DFT results

| formula | space group | system | functional | result |
|---|---|---|---|---|
| TaNi | P4/nmm | (001) surface, 17.3 Å film | optB86b-vdW | N(E) within ~0.2 eV of E_F 0.756 states/eV per atom |
| HfTi2Se (hafnium titanium selenide) | Cmcm, #63 | - | r2SCAN | N(E) within ~0.2 eV of E_F 0.634 states/eV per atom |
| VMo6 intermetallic | R-3m, #166 | (10-11) slab, film thickness 7.5 Å | HSE06 | N(E) within ~0.2 eV of E_F 0.591 states/eV per atom |
| Rh3Cu7 intermetallic | C2/m, #12 | - | r²SCAN+D3(BJ)-ATM | N(E) within ~0.2 eV of E_F 0.873 states/eV per atom |
| ZrTiGe | P-62m | (10-10) surface, 18.3 Å film | mBEEF | N(E) within ~0.2 eV of E_F 0.802 states/eV per atom |
| Ti2MoAl intermetallic | P4/mmm, #123 | (110) slab, film thickness 6.8 Å | rev-vdW-DF2 | N(E) within ~0.2 eV of E_F 1.161 states/eV per atom |
| Co2NiAl5 | I4mm | (100) surface, 7.9 Å film | r²SCAN+rVV10 | N(E) within ~0.2 eV of E_F 0.497 states/eV per atom |
| Mo2C (molybdenum carbide) | R-3m, #166 | - | PBEsol | N(E) within ~0.2 eV of E_F 0.542 states/eV per atom; avg. Fermi velocity v_F 5.485 10⁵ m/s |